{"formula": "NbN (niobium nitride)", "sg": "P-62m", "xc": "r2SCAN, harmonic", "r2SCAN-calculated lowest optical vibrational frequency at Γ (minus sign for imaginary modes) [1/cm]": 203, "highest Γ-point phonon frequency without LO-TO splitting (r2SCAN) [1/cm]": 662, "DFT (r2SCAN) frequency of the lowest-lying period-doubling lattice mode (imaginary taken as negative) [1/cm]": 136, "wavenumber of the largest imaginary mode at the r²SCAN level (written as negative, 0 if absent) [1/cm]": 0, "max. phonon freq. (r2SCAN) [1/cm]": 683, "average phonon frequency ⟨ω⟩ calculated with r2SCAN [1/cm]": 416}
{"formula": "HgZn2S3", "sg": "Cc", "xc": "DD-RSH-CAM with spin-orbit coupling", "computed bandgap energy [eV]": 2.58}
{"formula": "K3Tl3Bi2", "sg": "Cmcm", "case": "(101) surface plane", "xc": "r2SCAN", "surface formation energy [J/m2]": 0.20}
{"formula": "LuGaO3", "sg": "P63cm", "xc": "r2SCAN, of the electrons alone, at long wavelengths", "birefringence Δn": 0.008, "refractive index n": 1.992}